According to r2SCAN meta-GGA, triclinic Gd3AlCrS7 (P1, #1) has a stiffness matrix element C24 of 1.0 GPa, a stiffness matrix element C25 of -4.3 GPa, a stiffness matrix element C26 of 0.8 GPa, a stiffness matrix element C34 of -2.0 GPa, a stiffness matrix element C35 of 1.3 GPa and a stiffness matrix element C36 of -0.6 GPa.
According to r2SCAN meta-GGA, monoclinic Ta2NiP (P2_1/m, #11) has a worst-axis ρ0λ of 25.6 ×10⁻¹⁶ Ω m².
At the r2SCAN+rVV10 level, monoclinic Y3Te2S2 (C2/m, #12) shows a density of states at the Fermi energy including spin-orbit interaction of 0.26 per eV per atom.
At the r2SCAN+rVV10 level, monoclinic SrAu2Sb2 (P2_1/m, #11) shows an average Bader charge of Sr of 1.47 e, an average Bader charge of Au of -0.77 e and an average Bader charge of Sb of 0.03 e.
At the r2SCAN meta-GGA level, rhombohedral TaNb3(PO4)6 (R3, #146) shows a me* in the ab plane of 18 m₀ and a conduction-band effective mass along c of 12 m₀.
At the r2SCAN meta-GGA level, orthorhombic Zr3Ni3Zn (Cmcm, #63) shows an ε″ (interband, 3 eV) of 14 and an ε″ (interband, 5 eV) of 7.2.
According to r2SCAN meta-GGA, Y4FeTe (Pnma) has a calculated energy band gap of 0.00 eV.
According to r2SCAN meta-GGA, orthorhombic Na5CoH8 (Cmmm, #65) has a stiffness matrix element C11 of 41.4 GPa, a stiffness matrix element C12 of 13.7 GPa, a stiffness matrix element C13 of 8.7 GPa, a stiffness matrix element C22 of 50.8 GPa, a stiffness matrix element C23 of 13.5 GPa and a stiffness matrix element C33 of 57.4 GPa.
According to r2SCAN meta-GGA, rhombohedral SrMg2Au2Zn2 (R-3m, #166) has an average Bader charge of Sr of 1.41 e, an average Bader charge of Mg of 1.53 e, an average Bader charge of Au of -2.07 e and an average Bader charge of Zn of -0.17 e.
According to r2SCAN+rVV10, monoclinic Ba2Ga2As2P (C2/m, #12) has a hyperbolic bandwidth of 0.81 eV and an avg. Im ε_inter for λ from 800 to 2500 nm of 4.6.
At the r2SCAN+rVV10 level, Ba2Bi (Pnma) shows a dNN(Ba–Bi) of 3.61 Å.
According to r2SCAN+rVV10 shifted to the HSE06 gap, monoclinic Na2NdPmTe4 (P2/m, #10) (remark: 4f levels left out) has a calculated blueshift of the absorption onset from the bandgap of 0.94 eV, a threshold energy for direct absorption of 10 per micrometer of 2.71 eV, a direct contribution to the absorption coefficient at 589 nm of 0.00 per μm and an ideal solar cell efficiency for a 0.5 μm thick absorber with direct absorption only of 5.9 %.